Calculated properties

| Formula | Symmetry | System | Functional | Result |
|---|---|---|---|---|
| Cd2MgP2 | No. 164 | - | r2SCAN | formation energy -0.3 eV per atom |
| CoPV | No. 216 | - | r2SCAN | largest atomic moment 1.05 μB; magnetisation 0.31 T; size of the spin polarisation at Fermi level 100 %; lead of parallel spins over the best other order 71 meV per magnetic atom |
| Cr2O10TiV2 | No. 7 | - | r2SCAN+U | bulk modulus 188 GPa |
| LaO6Y3 | No. 206 | temperature: 300 | Boltzmann equation in PET-MAD, on a structure that the potential relaxed and DFT didn't | share of the lattice thermal conductivity that is tunnelling between modes at 300 K by the Boltzmann equation in a learned potential 9.44 %; share of the heat-carrying phonons' scattering that is by four-phonon collisions at 300 K by the Boltzmann equation in a learned potential 2.3 %; free path beyond which half of the heat is carried at 300 K by the Boltzmann equation in a learned potential 87.6 nm; lattice thermal conductivity along a at 300 K by the Boltzmann equation in a learned potential 6.82 W/(m K); lattice thermal conductivity along b at 300 K by the Boltzmann equation in a learned potential 6.82 W/(m K); lattice thermal conductivity along c at 300 K by the Boltzmann equation in a learned potential 6.82 W/(m K) |
| InNaO2 | No. 166 | - | r2SCAN | density 5.70 g/cm³; energy above competing phases -171 meV/atom; cohesive energy 4.17 eV/atom |
| Cd2Cs4GeSiTe8 | No. 29 | - | HSE06 | theoretical band gap 1.9 eV |
| AsInS4 | No. 82 | - | r2SCAN | formation energy -0.3 eV per atom |
| Mn3V | No. 71 | - | r2SCAN | bulk modulus 89 GPa |